First-principles data

compound; case; method; remark; result
rutile titanium dioxide; Ru_Ti, total magnetic moment 2 μB for q = 0 and 1 μB for q = -1; DFT-r2SCAN; "depends on the cell's size; such values missed their lab check"; "reorganisation energy λ for q = 0, starting at the q = -1 equilibrium geometry 0.58 eV; Huang-Rhys parameter for charge state 0, from the relaxed geometry of charge state -1 11; ħΩ (charge 0, 0/-1 configuration coordinate) 39 meV; reorganisation energy λ for q = -1, starting at the q = 0 equilibrium geometry 0.54 eV; Huang-Rhys parameter for charge state -1, from the relaxed geometry of charge state 0 10; ħΩ (charge -1, 0/-1 configuration coordinate) 37 meV"
diamond cubic silicon; Si_i-Au_Si, total magnetic moment 0 μB for q = +1 and 1 μB for q = 0; DFT-HSE06; "it has rearranged away from the named sites; one charge is never the lowest (negative U); from an extrapolated curve; such values missed their lab check"; reorganisation energy λ for q = 0, starting at the q = +1 equilibrium geometry 0.18 eV